Calculations on As on Si's site next to interstitial H in α-quartz SiO2 (P3221) (charge +1, spin 1/2, about C1 symmetry, nucleus: O with 1 H at 0.99 Å, 1 Si at 1.68 Å and 1 As at 2.20 Å, 2.2 Å from the atom with the most spin) with PBEsol on HSE06 geometries (remark: this charge is never the stable one) yield an isotropic ¹⁷O hyperfine coupling a of -148 MHz, an axial ¹⁷O hyperfine coupling b (A∥ = a + 2b) of -29.4 MHz, a quadrupole coupling eQVzz/h of ¹⁷O of 6.00 MHz and a net spin on the atom (in its Voronoi cell) of 0.177 electrons. With DD-PBE0 on HSE06 geometries, we obtain for N on the O site in HfSiO$_{4}$ (I4$_{1}$/amd, #141) (charge 0, spin 1/2, about Cs symmetry, nucleus: O with 1 Si at 1.62 Å and 2 Hf at 2.11 to 2.28 Å, 2.85 Å from the atom with the most spin, mean of 2 alike) an isotropic ¹⁷O hyperfine coupling a of -2.43 MHz, an axial ¹⁷O hyperfine coupling b (A∥ = a + 2b) of -1.66 MHz, a quadrupole coupling eQVzz/h of ¹⁷O of -2.89 MHz and a net spin on the atom (in its Voronoi cell) of 0.007 electrons. Calculations on Sn on Hf's site in monoclinic HfO2 (P21/c) (charge -1, spin 1/2, about C1 symmetry, nucleus: O with 3 Hf at 2.09 to 2.21 Å and 1 Sn at 2.36 Å, 2.36 Å from the atom with the most spin) with r2SCAN on HSE06 geometries (remark: this charge is never the stable one; in a test radical the isotropic part was over 25% off the all-electron value) yield an isotropic ¹⁷O hyperfine coupling a of -60.6 MHz and an axial ¹⁷O hyperfine coupling b (A∥ = a + 2b) of -5.86 MHz. With r2SCAN on HSE06 geometries, we obtain for a complex of interstitial O and C on the Al site in corundum (Al$_{2}$O$_{3}$) (charge 0, spin 1/2, about C1 symmetry, nucleus: O with 4 Al at 1.82 to 2.08 Å, 2.23 Å from the atom with the most spin) (remark: this charge is never the stable one; in a test radical the isotropic part was over 25% off the all-electron value) an isotropic ¹⁷O hyperfine coupling a of -26.1 MHz and an axial ¹⁷O hyperfine coupling b (A∥ = a + 2b) of -10.8 MHz. Calculations on Mg on Ti's site in anatase TiO2 (I41/amd) (charge -1, spin 1/2, about C2v symmetry, nucleus: O with 3 Ti at 1.93 to 1.99 Å, 2.71 Å from the atom with the most spin, mean of 4 alike) with DD-PBE0 on HSE06 geometries (remark: this charge is never the stable one) yield an isotropic ¹⁷O hyperfine coupling a of -8.62 MHz, an axial ¹⁷O hyperfine coupling b (A∥ = a + 2b) of -7.35 MHz, a quadrupole coupling eQVzz/h of ¹⁷O of -1.13 MHz and a net spin on the atom (in its Voronoi cell) of 0.042 electrons. With DD-PBE0 on HSE06 geometries, we obtain for Fe on the Hf site in HfZrO$_{4}$ (Pc, #7) (polar orthorhombic phase, Hf and Zr in alternate (001) planes, charge -1, spin 5/2, about C1 symmetry, nucleus: O with 1 Hf at 2.02 Å, 1 Fe at 2.07 Å and 1 Zr at 2.12 Å, 2.07 Å from the atom with the most spin) an isotropic ¹⁷O hyperfine coupling a of -11.1 MHz, an axial ¹⁷O hyperfine coupling b (A∥ = a + 2b) of -2.78 MHz, a quadrupole coupling eQVzz/h of ¹⁷O of 1.93 MHz and a net spin on the atom (in its Voronoi cell) of 0.104 electrons. Calculations on a complex of a Zn vacancy and Cu on the Zn site in ZnO (charge 0, spin 3/2, about C1 symmetry, nucleus: O with 1 Cu at 1.90 Å and 3 Zn at 2.01 to 2.02 Å, 1.9 Å from the atom with the most spin, mean of 2 alike) with DD-PBE0 on HSE06 geometries (remark: sensitive to the k-mesh) yield an isotropic ¹⁷O hyperfine coupling a of -16.5 MHz, an axial ¹⁷O hyperfine coupling b (A∥ = a + 2b) of -11.4 MHz, a quadrupole coupling eQVzz/h of ¹⁷O of -4.08 MHz and a net spin on the atom (in its Voronoi cell) of 0.214 electrons. With r2SCAN on HSE06 geometries, we obtain for interstitial H in monoclinic ZrO2 (P21/c) (charge 0, spin 1/2, about C1 symmetry, nucleus: O with 4 Zr at 2.15 to 2.29 Å, 2.15 Å from the atom with the most spin) (remark: this charge is never the stable one; in a test radical the isotropic part was over 25% off the all-electron value) an isotropic ¹⁷O hyperfine coupling a of -3.70 MHz and an axial ¹⁷O hyperfine coupling b (A∥ = a + 2b) of -6.11 MHz. With r2SCAN on HSE06 geometries, we obtain for a complex of interstitial H and Zn on the In site in bixbyite In$_{2}$O$_{3}$ (Ia-3, #206) (charge +1, spin 1/2, on the In site with 6 O at a mean 2.19 Å, about C1 symmetry, nucleus: O with 4 In at 2.14 to 2.29 Å, 2.66 Å from the atom with the most spin) (remark: in a test radical the isotropic part was over 25% off the all-electron value) an isotropic ¹⁷O hyperfine coupling a of -18.2 MHz and an axial ¹⁷O hyperfine coupling b (A∥ = a + 2b) of -21.2 MHz. Calculations on W on In's site next to a vacancy of In in InGaZnO4 (P2/m) (Ga and Zn ordered in rows, charge +2, spin 1, on the In site with 6 O at a mean 2.19 Å and the In site with 6 O at a mean 2.19 Å, about C2 symmetry, nucleus: O with 2 Ga at 1.87 to 2.20 Å and 2 Zn at 1.97 Å, 2.94 Å from the atom with the most spin, mean of 2 alike) with PBEsol on HSE06 geometries yield an isotropic ¹⁷O hyperfine coupling a of -2.07 MHz, an axial ¹⁷O hyperfine coupling b (A∥ = a + 2b) of -5.22 MHz and a net spin on the atom (in its Voronoi cell) of 0.062 electrons.